transition-state theory on optB88-vdW//r²SCAN+rVV10 predicts that the reaction [C2H3O2]* + CoCp2 → C5H5* + [C2H3O2]Co(C5H5)* (CoCp2 = bis(cyclopentadienyl)cobalt) at a full inhibitor layer of acetic acid (bound by AcOH → C2H3O2* + ½ H2; 7.6 per nm²) on bare Ru(0001) slab (cell footprint 1.57 nm², gas pressure set to 10 Pa) (remark: not checked against measurements; from a constrained structure, not a true saddle; with estimated vibrations) has a kB T² d ln k/dT for the reaction from the adsorbed state at 250 °C of 5.28 eV, a log10 of the rate constant from the adsorbed state in s⁻¹ at 250 °C of -39.2 and a lg of the reactive collision probability at the surface at 250 °C of -52.4. transition-state theory on ωB97M-V//r²SCAN+rVV10 gives the reaction [C6H6N]* + Ru(tmm)(CO)3 → [C6H6N]Ru(tmm)(CO)2* + CO (Ru(tmm)(CO)3 = tricarbonyl(trimethylenemethane)ruthenium) at a full inhibitor layer of aniline (bound by aniline → C6H6N* + H*; 1.7 per nm²) on bare a-HfO2 (cell footprint 1.19 nm², gas pressure set to 10 Pa) (remark: not checked against measurements; an unconfirmed saddle; one patch of a glass that a learned potential made; with estimated vibrations) a log10 of the net rate per site in s⁻¹ at 150 °C, ignoring competing reactions of -16.6, a log10 of the net rate per site in s⁻¹ at 250 °C, ignoring competing reactions of -13.6 and a log10 of the net rate per site in s⁻¹ at 350 °C, ignoring competing reactions of -11.6. r²SCAN+rVV10 predicts that the reaction [C4H4N]* + Mo(CO)6 → [C4H4N]Mo(CO)5* + CO at a full inhibitor layer of pyrrole (bound by pyrrole → C4H4N* + ½ H2; 3.9 per nm²) on TiN(100) (clean surface) (1.78 nm² periodic slab model) (remark: not checked against measurements; an unconfirmed saddle) has a transition-state energy relative to the separated reactants of 0.60 eV and a barrier height measured from the adsorbed state of 1.27 eV. transition-state theory on r²SCAN+rVV10 predicts that the reaction [C2H4S2]H* + Ru(EtCp)2 → [C2H4S2]Ru(EtCp)* + EtCpH (Ru(EtCp)2 = bis(ethylcyclopentadienyl)ruthenium) at a full inhibitor layer of 1,2-ethanedithiol (bound by ethanedithiol → C2H5S2* + ½ H2; 6.1 per nm²), less one molecule per cell, on bare Cu(111) slab (cell footprint 1.48 nm², gas pressure set to 10 Pa) (remark: not checked against measurements; a higher saddle may lie on the way; an unconfirmed saddle; the product can fall back, so it assumes a further step that takes 1 s; the reference layer relaxed to a lower form; with estimated vibrations) has a log10 of the net rate per site in s⁻¹ at 150 °C, ignoring competing reactions of -6.9, a log10 of the net rate per site in s⁻¹ at 250 °C, ignoring competing reactions of -7.7 and a log10 of the net rate per site in s⁻¹ at 350 °C, ignoring competing reactions of -8.4. transition-state theory on rev-vdW-DF2//r²SCAN+rVV10 predicts that the reaction C6H5* + H2O → C6H6 + OH* at a full inhibitor layer of C6H6 (bound by C6H6 → C6H5* + ½ H2; 2.7 per nm²) on bare W(110) slab (cell footprint 1.48 nm², gas pressure set to 10 Pa) (remark: r2SCAN+rVV10 missed its lab check on layers' densities and losses; includes a rearrangement of the surface) has a kB T² d ln k/dT for the reaction from the adsorbed state at 250 °C of 0.01 eV and a log10 of the rate constant from the adsorbed state in s⁻¹ at 250 °C of 12.7. transition-state theory on r²SCAN+rVV10 predicts that the reaction O-H* + Cu(dmap)2 → O-Cu(dmap)* + Hdmap (Cu(dmap)2 = bis(1-dimethylamino-2-propoxo)copper) on SiOCH model surface of methylated a-SiO2 (2.8 Si-CH3/nm², 1.4 OH/nm²) (cell footprint 1.45 nm², gas pressure set to 10 Pa) (remark: this method missed its lab check on sticking probabilities; one patch of a glass that a learned potential made; the slab may have a lower form) has a kB T² d ln k/dT for the reaction from the adsorbed state at 250 °C of 0.46 eV, a base-10 logarithm of the Arrhenius A factor for reaction from the adsorbed precursor state in s⁻¹ at 250 °C of 12.7, a log10 of the rate constant from the adsorbed state in s⁻¹ at 250 °C of 8.2, a log10(k_rev/s⁻¹) at 250 °C of 11.5 and a lg of the reactive collision probability at the surface at 250 °C of -0.7. r²SCAN+rVV10 predicts that MoCl5 adsorbed on a full inhibitor layer of pinacolborane (bound by HBpin → BC6H12O2* + ½ H2; 2.6 per nm²), less one molecule per cell, on bare Mo(110) (1.54 nm² cell) has a z-position of the precursor Mo relative to the top heavy atom of the undisturbed layer of -3.2 angstrom. r²SCAN+rVV10 gives Mo(CO)6 adsorbed on a full inhibitor layer of octylphosphonic acid (bound by OctPO3H2 → OctPO3H2*; 4.5 per nm²), less one molecule per cell, on amorphous Al2O3 with 7.2 OH per nm² (1.11 nm² cell) (remark: not checked against measurements; one patch of a glass that a learned potential made; the reference layer relaxed to a lower form; the slab has a lower form) an adsorption energy for molecular (undissociated) adsorption, negative if favorable of -0.61 eV. transition-state theory on HSE06-D3(BJ)//r²SCAN+rVV10 predicts that the reaction N-H* + Cu(hfac)2 → N-Cu(hfac)* + Hhfac (Cu(hfac)2 = bis(hexafluoroacetylacetonato)copper) on a-Si3N4 surface bearing 4.3 NH2 groups and 4.3 NH groups per nm² (cell footprint 2.33 nm², gas pressure set to 10 Pa) (remark: r2SCAN+rVV10 missed its lab check on sticking probabilities; a lower, reacted state exists; an unconfirmed saddle; its edge-sharing tetrahedra may be unusually reactive; one patch of a glass that a learned potential made; the saddle may be that of another motion; the slab has a lower form; with estimated vibrations) has a kB T² d ln k/dT for the reaction from the adsorbed state at 250 °C of 1.51 eV, a log10 of the rate constant from the adsorbed state in s⁻¹ at 250 °C of -1.8, a log10(k_rev/s⁻¹) at 250 °C of 9.4 and a lg of the reactive collision probability at the surface at 250 °C of -6.2. transition-state theory on HSE06-D3(BJ)//r²SCAN+rVV10 predicts that H2 adsorbed on amorphous MoO3 with 4.1 OH per nm² (a model of molybdenum's native oxide), carrying the product of Ru(PhEt)(Et-chd) → Ru(PhEt)* + Et-chd (1.46 nm² periodic slab model) (remark: not checked against measurements; a structure isn't fully relaxed; includes a rearrangement of the surface; its electronic state is in doubt; one patch of a glass that a learned potential made; the precursor's own reaction is doubtful) has a log10[k_des,mol (s⁻¹)] at 150 °C of 8.2, a log10[k_des,mol (s⁻¹)] at 250 °C of 9.7, a log10[k_des,mol (s⁻¹)] at 350 °C of 10.7 and a log10[k_des,mol (s⁻¹)] at 450 °C of 11.5.